Computed values

D022 VNi3, +1.12% shear deformation between [100] and [001]; MEAM (force field); ΔE vs. the undeformed cell 0.492 meV per atom; tangential stress 1.173 GPa
ZrAuAl (No. 194), uniaxially strained by +3% along [11-20], zero transverse strain; PET-OMAD-S (machine-learned potential); ΔE vs. the undeformed cell 10.99 meV per atom; tension-positive uniaxial stress 6.365 GPa
alpha-silver aluminate, biaxial ε∥ = -1.6%, (0001) plane; GGA-PBEsol; ΔE vs. the undeformed cell 7.197 meV per atom; average in-plane normal stress (+ tensile, − compressive) -6.386 GPa
CsAlSeS (No. 40), +0.5% strain applied along the [001] axis; r²SCAN; ΔE vs. the undeformed cell 0.030 meV per atom; tension-positive uniaxial stress 0.053 GPa
BeZnGe2As4 (No. 82), -1% strain applied along the [110] axis; GGA-PBEsol; ΔE vs. the undeformed cell 0.799 meV per atom; tension-positive uniaxial stress -1.231 GPa
Cs2AuCl (No. 63), biaxial ε∥ = +2.4%, (001) plane; r²SCAN; ΔE vs. the undeformed cell 3.094 meV per atom; average in-plane normal stress (+ tensile, − compressive) 0.480 GPa
ScIn3AlN5 (No. 160), uniaxially strained by +3% along [1-100], zero transverse strain; SevenNet-l3i5 (machine-learned potential); ΔE vs. the undeformed cell 8.927 meV per atom; tension-positive uniaxial stress 6.343 GPa
CsRbK2Au2Sb2 (No. 6), biaxial ε∥ = -1.5%, (001) plane; GGA-PBEsol; ΔE vs. the undeformed cell 0.694 meV per atom; average in-plane normal stress (+ tensile, − compressive) -0.209 GPa
LiAuH2 (No. 166), -1% strain applied along the [11-20] axis; PBEsol+D3; ΔE vs. the undeformed cell 0.210 meV per atom; tension-positive uniaxial stress -0.657 GPa
GaAlB2N4 (R3m), +0.5% biaxial strain in the (0001) plane; LAK; ΔE vs. the undeformed cell 0.432 meV per atom; average in-plane normal stress (+ tensile, − compressive) 2.760 GPa
CsClF6 (No. 166), uniaxially strained by +2% along [11-20], zero transverse strain; GGA-PBEsol; ΔE vs. the undeformed cell 0.343 meV per atom; tension-positive uniaxial stress 0.296 GPa
SrAlGaB2O7 (No. 146), +3% (0001) biaxial strain, out-of-plane dimension fixed; GGA-PBEsol; ΔE vs. the undeformed cell 17.89 meV per atom; average in-plane normal stress (+ tensile, − compressive) 6.346 GPa
Ba2Au4ZnGaIn2 (No. 21), biaxial ε∥ = -1%, (001) plane; MACE-MPA-0 (machine-learned potential); ΔE vs. the undeformed cell 0.821 meV per atom; average in-plane normal stress (+ tensile, − compressive) -0.513 GPa
SrCuO6I (No. 149), +1.5% strain applied along the [1-100] axis; r²SCAN (remark: doubtful: two programs disagree under PBEsol); ΔE vs. the undeformed cell 1.341 meV per atom; tension-positive uniaxial stress 2.110 GPa
ScAlN2 (No. 59), -1.5% strain applied along the [100] axis; SevenNet-l3i5 (machine-learned potential); ΔE vs. the undeformed cell 2.786 meV per atom; tension-positive uniaxial stress -6.002 GPa
In3Al3Sb2As4 (P3m1), -2% biaxial strain in the (11-20) plane; GGA-PBEsol; ΔE vs. the undeformed cell 7.836 meV per atom; average in-plane normal stress (+ tensile, − compressive) -2.300 GPa